Computed values

| formula | symmetry | method | result |
|---|---|---|---|
| YIn$_{2}$Cu$_{3}$O$_{6}$ | #12 | PBEsol | computed smallest direct gap 1.086 eV |
| Au$_{2}$PTe$_{3}$I$_{2}$ | #6 | PBE | density of states within about 0.2 eV of the Fermi level 0.338 states/eV per atom |